Simulation summary

chalcopyrite copper aluminum sulfide was studied in HSE06+D3, where its net moment equals 0.00 μB/atom.
PtGeTe (space group P2$_1$3, #198) was studied in r2SCAN, where its energy of formation equals -0.48 eV/atom.
AgInS2 (space group Pna21) (temperature: 600, bands: hse06, carriers: electrons, doping: 19) was studied in r²SCAN's bands fitted to HSE06's (with spin-orbit coupling), where its band gap of the bands used, in HSE06 with spin-orbit coupling equals 1.61 eV.
Within r2SCAN, ThRu$_2$Al$_{10}$ (space group Cmcm, #63) is found to have a density of 5.50 g/cm³, an energy above competing phases of -47 meV/atom, a cohesive energy of 4.74 eV/atom and a states at Fermi level of 0.19 per eV per atom.
Within r²SCAN+rVV10, Sr$_3$TaAs$_3$O (space group Pnma, #62) is found to have a bulk modulus of 50 GPa.
Within r²SCAN+rVV10, Ca$_3$In$_4$Sn (space group I4/mcm, #140) is found to have a volume of 27.6 Å³/atom.
Within HSE06, 2H-AgCoO2 (space group P63/mmc) is found to have a calculated band gap of 2.76 eV.
LaCoGeN (space group P4/nmm, #129) was studied in r2SCAN, where its resistivity at 300 K of a square wire 8 nm wide in r2SCAN, with any correction for spin-orbit coupling equals 74.3 μΩ cm, its Drude lifetime of the electrons at 300 K in r2SCAN, with any correction for spin-orbit coupling equals 11.4 fs, its phonon-limited resistivity at 77 K by Ziman's formula in r2SCAN, with any correction for spin-orbit coupling equals 5.87 μΩ cm, its plasma energy in r2SCAN, with any correction for spin-orbit coupling equals 2.99 eV, its rise of the phonon-limited resistivity with temperature at 300 K in r2SCAN, with any correction for spin-orbit coupling equals 0.386 % per K and its ratio of the highest to the lowest resistivity by direction in r2SCAN, with any correction for spin-orbit coupling equals 1.17.
Within HSE06, ZrRhBi (space group F$\bar{4}$3m, #216) is found to have a calculated least direct gap of 1.72 eV.
Sb$_3$S$_4$Cl (space group Cc, #9) was studied in HSE06, where its volume equals 33.6 Å³/atom.
AuSb (space group P6$_3$/mmc, #194) was studied in r2SCAN, where its density equals 11.16 g/cm³, its energy above competing phases equals 60 meV/atom, its cohesive energy equals 2.97 eV/atom and its states at Fermi level equals 0.42 per eV per atom.
Within vdW-DF-cx, ordered Sn$_{0.5}$Ge$_{0.5}$Se (space group Pmc2$_1$, #26) is found to have an energy of formation of -0.34 eV/atom.